* Al₄As₃GaP₂ (space group I4̄m2): GFN1-xTB (tight binding) B0 68 GPa
* CuScSe₂ (space group Pnma): GGA-PBEsol B0 68 GPa
* Al₃AsSb₂ (space group P3m1): GGA-PBEsol B0 58 GPa
* AgCdI₃ (space group C2/m): PET-OMAD-S (machine-learned potential) B0 14 GPa
* MoNb₂P₄Ta (space group P3m1): PET-OMAD-S (machine-learned potential) B0 189 GPa
* Al₄NP₃ (space group Pm3̄m): PET-OMat-S (machine-learned potential) B0 122 GPa
* GaTeY₂ (space group R3̄m): GGA-PBEsol B0 65 GPa
* Mn3Co (space group Pm-3m): DFT-LDA (remark: doubtful) B0 333 GPa
* WNbSi2 (space group P4mm): GGA-PBEsol B0 217 GPa
* Ba₂IrNiO₆ (space group Fm3̄m): MACE-MPA-0 (machine-learned potential) B0 122 GPa
* Ge₂HgNiY (space group I4̄m2): HSE06 hybrid DFT B0 100 GPa
* CrMn₂Ni (space group Fm3̄m): MEAM (force field) B0 160 GPa
* Ce2Co2Si5Ge (space group Amm2): SevenNet-l3i5 (machine-learned potential) B0 126 GPa
* CoIrSi₄Ti₂Zr₂ (space group C222): GGA-PBEsol B0 169 GPa
* Al₄AsNP₂ (space group P4̄m2): GGA-PBEsol B0 98 GPa
* Ga₃O₆Y (space group R3): GGA-PBEsol B0 179 GPa